Simulation summary

[r2SCAN molecular dynamics] clean Mo(100) surface after addition of 5.1 F/nm², recoil ejection of F from the surface, PKA: outermost F with 2 F–Mo bonds to the surface, E_PKA = 6.045 eV, direction: outward normal, cell: 0.79 nm², temperature: 0 K, one trajectory (remark: the fragment may still share charge with the slab where its flight was stopped): local magnetic moment in the atomic spheres of the F at 7.06 fs = 0.00 Bohr magnetons, local magnetic moment in the atomic spheres of the F at 15.05 fs = 0.00 Bohr magnetons, local magnetic moment in the atomic spheres of the F at 22.84 fs = 0.00 Bohr magnetons, local magnetic moment in the atomic spheres of the F at 33.9 fs = 0.20 Bohr magnetons, local magnetic moment in the atomic spheres of the F at 46.8 fs = 0.35 Bohr magnetons
[r2SCAN molecular dynamics] clean MgO(100) after replacing O with 2 F at 2.8 nm⁻², recoil ejection of F from the surface, one trajectory with 17.41 eV imparted along the outward normal to F lying 2.01 Å below the uppermost atom and held to the surface by 4 F-Mg bonds, 1.41 nm² surface cell at 0 K: local magnetic moment in the atomic spheres of the F at 37.01 fs = 0.00 Bohr magnetons, local magnetic moment in the atomic spheres of the F at 44.47 fs = 0.00 Bohr magnetons, local magnetic moment in the atomic spheres of the F at 53.44 fs = 0.20 Bohr magnetons, local magnetic moment in the atomic spheres of the F at 61.58 fs = 0.24 Bohr magnetons
[r2SCAN molecular dynamics] initially bare amorphous HfO2, then modified (added HF: 0.8 per nm²), recoil ejection of F from the surface, kick along the outward normal to the F atom, which has 1 F-Hf bond to the surface and lies 0.21 Å below the highest atom, 1.19 nm² cell at 0 K, one trajectory after a recoil of 7.94 eV (remark: the fragment may still share charge with the slab where its flight was stopped; a learned potential made the glass): local magnetic moment in the atomic spheres of the F at 6.2 fs = 0.00 Bohr magnetons, local magnetic moment in the atomic spheres of the F at 13.25 fs = 0.00 Bohr magnetons, local magnetic moment in the atomic spheres of the F at 19.95 fs = 0.00 Bohr magnetons, local magnetic moment in the atomic spheres of the F at 28.84 fs = 0.00 Bohr magnetons, local magnetic moment in the atomic spheres of the F at 37.84 fs = 0.00 Bohr magnetons, local magnetic moment in the atomic spheres of the F at 48.34 fs = 0.28 Bohr magnetons